When a (010)-oriented surface of PbCl2-type barium diiodide (thickness t = 8.2 Å) is calculated with DFT-PBE, the surface energy is 0.11 J m-2.
We ran EAM (force field) on a (100)-oriented surface of Al2Cu (C2/m) (thickness t = 6.7 Å) and found that its surface energy is 1.26 J m-2.
We ran PET-OMat-S (machine-learned potential) on the (110) surface of Fe2CoMn (P4/mmm) (7.8 Å film) and found that its surface energy is 2.41 J m-2.
When a (100)-oriented surface of KNi2Se2 (I4/mmm) (thickness t = 5.8 Å) is calculated with DFT (LDA) (remark: doubtful: it includes the strain energy of another functional's geometry), the surface energy is 0.61 J m-2.